Computed values

Formula & Case & Theory & Remark & Highest optical phonon frequency at q = 0 (40-atom cell, no non-analytical correction) [1/cm] \\
\hline
CaTiO3 in the perovskite structure with 6 Ba and 6 Hf substituting for Ca and Ti, respectively, per 8 f.u. & space group P1, single quasi-random configuration, relaxed stress-free cell & DFT (PBEsol) & not checked against measurements & 824 \\